Simulation summary

Formula; Case; Functional; Remark; W 4f XPS chemical shift relative to the defect-free host [eV]; Initial-state contribution to the W 4f core-level shift relative to the perfect crystal [eV]; Final-state term of the W 4f CLS (referenced to the defect-free bulk) [eV]
2H-tungsten diselenide; N_{Se}-Nb_{W} pair, 2H polytype, at the measured lattice, charge 0, atom: W with 1 N at 1.99 Å and 5 Se at 2.53 to 2.55 Å, 2.0 Å from the defect; r²SCAN ΔSCF; such values missed their lab check, which had only other elements; 0.01; 0.01; 0.00